First-principles data

a-InGaZnO4 model prepared by cooling at 270 K/ps, Zn atom (neighbours O at 1.82, 1.90 and 2.18 Å; nearest metal Ga at 2.75 Å; 1.68 Å from the defect) at an O vacancy (charge +1; the missing O was bonded to 1 In, 1 Ga and 1 Zn; nearest metals Zn at 1.7 Å, Ga at 2.1 Å, In at 2.5 Å, Ga at 3.2 Å and Ga at 3.5 Å); r2SCAN (remark: a learned potential made the glass; this form is never the stable one in HSE06); s-projected atomic spin population (PAW sphere): 0.025 electrons; on-site p spin magnetisation within the PAW radius: 0.044 electrons; d-projected spin population within the atomic PAW sphere: 0.019 electrons